{"compound": "Cs2NbO3F", "space_group": "I4mm", "method": "vdW-DF2", "remark": "doubtful", "electron effective mass [electron masses]": 0.48}
{"compound": "Cr2Au5Si", "space_group": "Pbam", "method": "MS0", "remark": "not the ground state", "magnetic moment [μB per atom]": 0.96}